Simulation summary

[DFT (r2SCAN)] LaMn12 [I4/mmm], Mo(Mn) (14-fold site), 4.17% Mo substitution (remark: doubtful): density of states within about 0.4 eV of the Fermi energy = 0.814 states/eV per atom, degree of spin polarisation around EF = 3.95 %, total spin magnetic moment of the cell = 4.788 μ_B, largest local magnetic moment (spin contribution) = 3.915 μ_B